First-principles data

Q: What does PBE0-D3(BJ)/SMD//B3LYP-D4 give for the reaction of aqueous HF₂⁻ with the arsenic-doped oxide model cluster Si(OH)₃-OAs(OH)₂ that breaks the Si–O bond (3 further explicit waters, etchant at 1 mol/L, associative path) (remark: this method missed its lab check)?
A: The ΔG‡ at 25 °C (maximum rise in G from the reactants or any prior minimum) is 50.4 kJ mol⁻¹ and the log10 of the Eyring rate constant per bond (s⁻¹) at 25 °C and 1 M etchant is 4.0.

Q: What does PBE0-D3(BJ)/SMD//B3LYP-D4 give for the attack of aqueous HF on SiH(GeH₃)F–H (molecular model of SiGe) with Si–H bond rupture (3 further explicit waters, etchant at 1 mol/L, associative path) (remark: this method missed its lab check)?
A: The ΔG‡ at 25 °C (maximum rise in G from the reactants or any prior minimum) is 57.2 kJ mol⁻¹ and the log10 of the Eyring rate constant per bond (s⁻¹) at 25 °C and 1 M etchant is 2.8.

Task: estimate the r²SCAN-D4/SMD//B3LYP-D4 result for aqueous acid attack by H₃O⁺ on cluster-modeled In₂O₃ (In(OH)₂(H₂O)-OIn(OH)₂(H₂O)) with hydrolytic In-O bond rupture (3 further explicit waters, etchant at 1 mol/L, hydrolysis) (remark: this method missed its lab check; the metal has fewer neighbors than in many solids, so may react far more easily than its film; the metal may hold too few waters; ωB97M-V's barriers on metals are below measured ones; forms with a further bridge, which can be much lower, were left out).
Answer: ΔG‡ at 25 °C (maximum rise in G from the reactants or any prior minimum) 47.6 kJ mol⁻¹ and log10 of the Eyring rate constant per bond (s⁻¹) at 25 °C and 1 M etchant 4.5

Q: What does ωB97M-V/C-PCM//B3LYP-D4 give for the aqueous oxidation of the Si-Si bond of SiH2(OH)-SiH2OH (a cluster model of silicon) by H2O2 (3 further explicit waters, etchant at 1 mol/L, an alternative to the lowest path found, multistep oxidation) (remark: this method missed its lab check)?
A: The ΔG‡ at 25 °C (maximum rise in G from the reactants or any prior minimum) is 91.7 kJ mol⁻¹.

Q: What does ωB97M-V/C-PCM//B3LYP-D4 give for Zr(OH)₃-OZr(OH)₃ + NH₂OH(aq) (Zr–O cleavage, attack via the etchant's O, ZrO₂ cluster model) (3 further explicit waters, etchant at 1 mol/L, an alternative to the lowest path found, a path on which the metal first binds the new group) (remark: this method missed its lab check; the metal has fewer neighbors than in many solids, so may react far more easily than its film; the metal may hold too few waters; ωB97M-V's barriers on metals are below measured ones; forms with a further bridge, which can be much lower, were left out)?
A: The ΔG‡ at 25 °C (maximum rise in G from the reactants or any prior minimum) is 94.4 kJ mol⁻¹.

Q: What does r²SCAN-D4/SMD//B3LYP-D4 give for the aqueous cleavage of the Si-F bond of Si(OSiH3)3-F (a cluster model of fluorinated SiO2) by water (helped by HF) (3 further explicit waters, etchant at 1 mol/L, associative path) (remark: this method missed its lab check)?
A: The ΔG‡ at 25 °C (maximum rise in G from the reactants or any prior minimum) is 73.3 kJ mol⁻¹ and the log10 of the Eyring rate constant per bond (s⁻¹) at 25 °C and 1 M etchant is -0.1.

Q: What does ωB97M-V/C-PCM//B3LYP-D4 give for aqueous-phase scission of the silicon–oxygen bond in SiF₃-OSiF₃ (a molecular model for SiO₂) by HF (3 further explicit waters, etchant at 1 mol/L, an alternative to the lowest path found, associative path) (remark: this method missed its lab check; rough, as a constrained structure stands in for a saddle)?
A: The ΔG‡ at 25 °C (maximum rise in G from the reactants or any prior minimum) is 30.4 kJ mol⁻¹.

Q: What does r²SCAN-D4/SMD//B3LYP-D4 give for the aqueous cleavage of the Si-Ge bond of Si(SiH3)2(OH)-GeH3 (a cluster model of SiGe) by HF (3 further explicit waters, etchant at 1 mol/L, associative path) (remark: this method missed its lab check; ωB97M-V's barriers for Ge and SiGe are far above those from measured etch rates)?
A: The ΔG‡ at 25 °C (maximum rise in G from the reactants or any prior minimum) is 74.2 kJ mol⁻¹ and the log10 of the Eyring rate constant per bond (s⁻¹) at 25 °C and 1 M etchant is -0.2.

Task: estimate the ωB97M-V/C-PCM//B3LYP-D4 result for the aqueous cleavage of the Si-Ge bond of Si(GeH3)3-GeH3 (a cluster model of SiGe) by water (3 further explicit waters, in pure water, direct path with no adduct) (remark: this method missed its lab check; rough, as its top isn't a saddle; ωB97M-V's barriers for Ge and SiGe are far above those from measured etch rates).
Answer: ΔG‡ at 25 °C (maximum rise in G from the reactants or any prior minimum) 164.9 kJ mol⁻¹ and log10 of the Eyring rate constant per bond (s⁻¹) in pure water at 25 °C -16.1

Q: What does ωB97M-V/C-PCM//B3LYP-D4 give for aqueous-phase scission of the zirconium–oxygen bond in Zr(OH)₃-OZr(OH)₃ (a molecular model for ZrO₂) by H₃PO₄ (3 further explicit waters, etchant at 1 mol/L, an alternative to the lowest path found, a path on which the metal first binds the new group) (remark: this method missed its lab check; rough, as a constrained structure stands in for a saddle; the metal has fewer neighbors than in many solids, so may react far more easily than its film; the metal may hold too few waters; ωB97M-V's barriers on metals are below measured ones; forms with a further bridge, which can be much lower, were left out)?
A: The ΔG‡ at 25 °C (maximum rise in G from the reactants or any prior minimum) is 109.6 kJ mol⁻¹.

Q: What does LC-ωPBE-D3(BJ)/SMD//B3LYP-D4 give for the TiF₃-NH₂ + HF/H₃O⁺ reaction (aq, Ti–N cleavage, cluster model of oxidized Ti nitride surface) (3 further explicit waters, etchant at 1 mol/L, its parts already together, a path on which the metal first binds the new group) (remark: this method missed its lab check; the metal has fewer neighbors than in many solids, so may react far more easily than its film; the metal may hold too few waters; ωB97M-V's barriers on metals are below measured ones)?
A: The ΔG‡ at 25 °C (maximum rise in G from the reactants or any prior minimum) is 63.0 kJ mol⁻¹ and the per-bond log10 TST rate (rate in s⁻¹) for 1 M preassociated etchant at T = 25 °C is 1.8.

Q: What does PBE0-D3(BJ)/SMD//B3LYP-D4 give for the aqueous oxidation of the Si-Si bond of Si(OH)3-SiH3 (a cluster model of silicon) by ClO⁻ (3 further explicit waters, etchant at 1 mol/L, one-step oxidation) (remark: this method missed its lab check)?
A: The ΔG‡ at 25 °C (maximum rise in G from the reactants or any prior minimum) is 40.5 kJ mol⁻¹ and the log10 of the Eyring rate constant per bond (s⁻¹) at 25 °C and 1 M etchant is 5.7.

Q: What does ωB97M-V/C-PCM//B3LYP-D4 give for the aqueous cleavage of the Si-O bond of Si(OH)2-O in the ring Si(OH)2O(SiH2O)3 (a cluster model of SiO2) by HF (3 further explicit waters, etchant at 1 mol/L, associative path) (remark: this method missed its lab check)?
A: The ΔG‡ at 25 °C (maximum rise in G from the reactants or any prior minimum) is 63.7 kJ mol⁻¹ and the log10 of the Eyring rate constant per bond (s⁻¹) at 25 °C and 1 M etchant is 1.6.

Q: What does LC-ωPBE-D3(BJ)/SMD//B3LYP-D4 give for the aqueous cleavage of the Si-O bond of SiF3-OSi(OH)2F (a cluster model of SiO2) by water (3 further explicit waters, in pure water, an alternative to the lowest path found, associative path) (remark: this method missed its lab check)?
A: The ΔG‡ at 25 °C (maximum rise in G from the reactants or any prior minimum) is 30.1 kJ mol⁻¹.

Q: What does LC-ωPBE-D3(BJ)/SMD//B3LYP-D4 give for H₂PO₄⁻-mediated Si–N bond breaking in the Si(OH)₃-NHSiH₃ cluster model of silicon nitride in water (3 further explicit waters, etchant at 1 mol/L, associative path) (remark: this method missed its lab check; ωB97M-V's Si-N barriers are far below those from measured etch rates)?
A: The ΔG‡ at 25 °C (maximum rise in G from the reactants or any prior minimum) is 58.0 kJ mol⁻¹ and the log10 of the Eyring rate constant per bond (s⁻¹) at 25 °C and 1 M etchant is 2.6.

Q: What does ωB97M-V/SMD//B3LYP-D4 give for the aqueous cleavage of the Si-Si bond of Si(BH3⁻)(SiH3)(OH)-SiH3 (a cluster model of silicon with boron) by HF (3 further explicit waters, etchant at 1 mol/L, an alternative to the lowest path found, associative path) (remark: this method missed its lab check)?
A: The ΔG‡ at 25 °C (maximum rise in G from the reactants or any prior minimum) is 102.3 kJ mol⁻¹.

Task: estimate the ωB97M-V/C-PCM//B3LYP-D4 result for the aqueous cleavage of the Ga-P bond of Ga(OH)2(H2O)-PH2 (a cluster model of GaP) by OH⁻ (2 further explicit waters, etchant at 1 mol/L, an alternative to the lowest path found, hydrolysis) (remark: this method missed its lab check; the metal has fewer neighbors than in many solids, so may react far more easily than its film; the metal may hold too few waters; ωB97M-V's barriers on metals are below measured ones).
Answer: ΔG‡ at 25 °C (maximum rise in G from the reactants or any prior minimum) 118.4 kJ mol⁻¹

Q: What does ωB97M-V/C-PCM//B3LYP-D4 give for the oxidation of the Si-Si bond in the silicon cluster model Si(SiH₃)(OH)₂-SiH₃ by aqueous H₂O₂/HF (3 further explicit waters, etchant at 1 mol/L, its parts already together, an alternative to the lowest path found, multistep oxidation) (remark: this method missed its lab check)?
A: The ΔG‡ at 25 °C (maximum rise in G from the reactants or any prior minimum) is 90.8 kJ mol⁻¹.

Q: What does PBE0-D3(BJ)/SMD//B3LYP-D4 give for the wet-etch step in which aqueous HF₂⁻ breaks the Sc-O bond of the Sc₂O₃ cluster model Sc(OH)F(H₂O)-OSc(OH)₂(H₂O) (3 further explicit waters, etchant at 1 mol/L, a path on which the metal first binds the new group) (remark: this method missed its lab check; the metal has fewer neighbors than in many solids, so may react far more easily than its film; the metal may hold too few waters; ωB97M-V's barriers on metals are below measured ones; forms with a further bridge, which can be much lower, were left out)?
A: The ΔG‡ at 25 °C (maximum rise in G from the reactants or any prior minimum) is 45.3 kJ mol⁻¹ and the log10 of the Eyring rate constant per bond (s⁻¹) at 25 °C and 1 M etchant is 4.9.

Task: estimate the ωB97M-V/C-PCM//B3LYP-D4 result for HO₂⁻ oxidation of the germanium–hydrogen bond of GeH(GeH₃)₂-H, a cluster representing germanium, in aqueous medium (6 further explicit waters, etchant at 1 mol/L, one-step oxidation) (remark: this method missed its lab check; probably too high, as this functional overestimates saddles with a long O-O bond; ωB97M-V's barriers for Ge and SiGe are far above those from measured etch rates).
Answer: ΔG‡ at 25 °C (maximum rise in G from the reactants or any prior minimum) 149.2 kJ mol⁻¹ and log10 of the Eyring rate constant per bond (s⁻¹) at 25 °C and 1 M etchant -13.4

Q: What does r²SCAN-D4/SMD//B3LYP-D4 give for the aqueous cleavage of the Ge-H bond of Ge(SiH3)3-H (a cluster model of SiGe) by F⁻ (3 further explicit waters, etchant at 1 mol/L, direct path with no adduct) (remark: this method missed its lab check; a lower path may exist; ωB97M-V's barriers for Ge and SiGe are far above those from measured etch rates)?
A: The ΔG‡ at 25 °C (maximum rise in G from the reactants or any prior minimum) is 179.0 kJ mol⁻¹ and the log10 of the Eyring rate constant per bond (s⁻¹) at 25 °C and 1 M etchant is -18.6.

Q: What does ωB97M-V/SMD//B3LYP-D4 give for the aqueous cleavage of the Sn-O bond of Sn(CH3)(OH)2-OSn(OH)2CH3 (a cluster model of a tin-oxo resist) by OH⁻ (3 further explicit waters, etchant at 1 mol/L, hydrolysis) (remark: this method missed its lab check; rough, as its top isn't a saddle; the metal has fewer neighbors than in many solids, so may react far more easily than its film; the metal may hold too few waters; ωB97M-V's barriers on metals are below measured ones; forms with a further bridge, which can be much lower, were left out)?
A: The ΔG‡ at 25 °C (maximum rise in G from the reactants or any prior minimum) is 33.6 kJ mol⁻¹ and the log10 of the Eyring rate constant per bond (s⁻¹) at 25 °C and 1 M etchant is 6.9.

Q: What does ωB97M-V/SMD//B3LYP-D4 give for the aqueous cleavage of the Hf-O bond of Hf(OH)3-OAl(OH)2(H2O) (a cluster model of doped or mixed HfO2) by F⁻ (3 further explicit waters, etchant at 1 mol/L, a path on which the metal first binds the new group) (remark: this method missed its lab check; the metal has fewer neighbors than in many solids, so may react far more easily than its film; the metal may hold too few waters; ωB97M-V's barriers on metals are below measured ones; forms with a further bridge, which can be much lower, were left out)?
A: The ΔG‡ at 25 °C (maximum rise in G from the reactants or any prior minimum) is 57.0 kJ mol⁻¹ and the log10 of the Eyring rate constant per bond (s⁻¹) at 25 °C and 1 M etchant is 2.8.

Task: estimate the LC-ωPBE-D3(BJ)/SMD//B3LYP-D4 result for the aqueous cleavage of the Zr-O bond of Zr(OH)3-OSi(OH)3 (a cluster model of a silicate of Zr) by HF (3 further explicit waters, etchant at 1 mol/L, a path on which the metal first binds the new group) (remark: this method missed its lab check; the metal has fewer neighbors than in many solids, so may react far more easily than its film; the metal may hold too few waters; ωB97M-V's barriers on metals are below measured ones; forms with a further bridge, which can be much lower, were left out).
Answer: ΔG‡ at 25 °C (maximum rise in G from the reactants or any prior minimum) 53.7 kJ mol⁻¹ and log10 of the Eyring rate constant per bond (s⁻¹) at 25 °C and 1 M etchant 3.4

Task: estimate the r²SCAN-D4/SMD//B3LYP-D4 result for the aqueous cleavage of the Si-O bond of Si(OH)3-OSi(OH)3 (a cluster model of SiO2) by water (no further explicit waters, etchant at 1 mol/L, associative path) (remark: this method missed its lab check).
Answer: ΔG‡ at 25 °C (maximum rise in G from the reactants or any prior minimum) 129.6 kJ mol⁻¹ and log10 of the Eyring rate constant per bond (s⁻¹) in pure water at 25 °C -9.9

Task: estimate the r²SCAN-D4/SMD//B3LYP-D4 result for the Si-N bond-breaking step in wet etching of SiCN (modeled by the Si(CH₃)(NH₂)₂-NHSiH₃ cluster) by liquid water (3 further explicit waters, in pure water, associative path) (remark: this method missed its lab check; ωB97M-V's Si-N barriers are far below those from measured etch rates).
Answer: ΔG‡ at 25 °C (maximum rise in G from the reactants or any prior minimum) 65.7 kJ mol⁻¹ and log10 of the Eyring rate constant per bond (s⁻¹) in pure water at 25 °C 1.3

Q: What does r²SCAN-D4/SMD//B3LYP-D4 give for the aqueous cleavage of the Si-Si bond of SiH-Si at a corner of a ten-atom cage cut from silicon and capped with H, as on a (111) face (a cluster model of silicon) by HF (3 further explicit waters, etchant at 1 mol/L, an alternative to the lowest path found, direct path with no adduct) (remark: this method missed its lab check)?
A: The ΔG‡ at 25 °C (maximum rise in G from the reactants or any prior minimum) is 130.1 kJ mol⁻¹.

Task: estimate the PBE0-D3(BJ)/SMD//B3LYP-D4 result for the aqueous cleavage of the Si-N bond of Si(NH2)3-N(SiH3)2 (a cluster model of silicon nitride) by water (helped by NH4⁺) (3 further explicit waters, etchant at 1 mol/L, an alternative to the lowest path found, associative path) (remark: this method missed its lab check; ωB97M-V's Si-N barriers are far below those from measured etch rates).
Answer: ΔG‡ at 25 °C (maximum rise in G from the reactants or any prior minimum) 84.4 kJ mol⁻¹

Q: What does LC-ωPBE-D3(BJ)/SMD//B3LYP-D4 give for the aqueous oxidation of the Si-Si bond of Si(OH)-Si at a corner of a ten-atom cage cut from silicon and capped with H, as on a (111) face (a cluster model of silicon) by H2O2 (3 further explicit waters, etchant at 1 mol/L, multistep oxidation) (remark: this method missed its lab check)?
A: The ΔG‡ at 25 °C (maximum rise in G from the reactants or any prior minimum) is 111.9 kJ mol⁻¹ and the log10 of the Eyring rate constant per bond (s⁻¹) at 25 °C and 1 M etchant is -6.8.

Q: What does PBE0-D3(BJ)/SMD//B3LYP-D4 give for the oxidation of the Si-Si bond in the silicon cluster model Si(SiH₃)₂(OH)-SiH₃ by aqueous H₂O₂/HF (3 further explicit waters, etchant at 1 mol/L, its parts already together, one-step oxidation) (remark: this method missed its lab check)?
A: The ΔG‡ at 25 °C (maximum rise in G from the reactants or any prior minimum) is 91.1 kJ mol⁻¹ and the per-bond log10 TST rate (rate in s⁻¹) for 1 M preassociated etchant at T = 25 °C is -3.2.

Task: estimate the LC-ωPBE-D3(BJ)/SMD//B3LYP-D4 result for the aqueous cleavage of the Si-O bond of SiF2-O in the ring SiF2O(SiH2O) (a cluster model of strained SiO2) by water (3 further explicit waters, in pure water, an alternative to the lowest path found, associative path) (remark: this method missed its lab check; rough, as a constrained structure stands in for a saddle).
Answer: ΔG‡ at 25 °C (maximum rise in G from the reactants or any prior minimum) 30.0 kJ mol⁻¹

Q: What does ωB97M-V/C-PCM//B3LYP-D4 give for the aqueous oxidation of the Si-Si bond of Si(OH)-Si at a corner of a ten-atom cage cut from silicon and capped with H, as on a (111) face (a cluster model of silicon) by peracetic acid (3 further explicit waters, etchant at 1 mol/L, multistep oxidation) (remark: this method missed its lab check)?
A: The ΔG‡ at 25 °C (maximum rise in G from the reactants or any prior minimum) is 96.1 kJ mol⁻¹ and the log10 of the Eyring rate constant per bond (s⁻¹) at 25 °C and 1 M etchant is -4.0.